Computed values

According to harmonic transition-state theory on r2SCAN+rVV10//rev-vdW-DF2, CH3OH(ads) → CH3O(ads) + H(ads) on Ru(0001) at a Cl precoverage of 5.9 nm⁻² (1.02 nm² cell) (remark: the same calculation in rev-vdW-DF2 missed its lab check on clean surfaces' barriers; any barrier to entering the layer is left out) has a log10 γ (reaction probability per gas-phase collision with the surface, no blocking by the layer, 300 °C) of -2.3.

According to harmonic transition-state theory on rev-vdW-DF2, the decomposition of surface-bound SiH3Cl to surface-bound SiH3 and Cl on Si-terminated CoSi2(111) bearing an Cl precoverage of 9.9 per nm² (1.12 nm² cell) (remark: this method missed its lab check on clean surfaces' barriers; the layer has a lower arrangement that the search missed; the saddle has no imaginary mode on a rigid slab; the layer rearranges into a higher form than its reference, and a lower one may exist; may include a further rebuilding of the surface; DFT didn't follow the whole path) has a log10 γ (reaction probability per gas-phase collision with the surface, no blocking by the layer, 300 °C) of -34.8.